BaCo2Si2, thin (101)-oriented layer, around 11 Å in thickness, indices relative to the ordered structure's axes, outermost Si exchanged for Ge by r2SCAN => magnetic moment 0.2 μ_B/atom
ordered Hf2Se0.5S0.5 (#187) by r2SCAN => lattice constant a 3.410 Å, lattice constant c 11.98 Å
MgSn4Te5 (#12) by HSE06 => calculated largest gap near EF 0.275 eV, calculated energy separation between the highest filled and lowest empty states 0.275 eV
CdZnO2 (P-4m2), neutral O vacancy (next to 4 Cd), 32-atom cell, from the pure elements by SevenNet-l3i5 (machine-learned potential) => defect formation energy 2.5 eV